First-principles data

Au1 F5 Mg1 [P-1], neutral Au_Mg, 28-atom cell, from the pure elements
functional: HSE06 hybrid DFT
remark: doubtful: it includes the strain energy of another functional's geometry
formation energy: 9.1 eV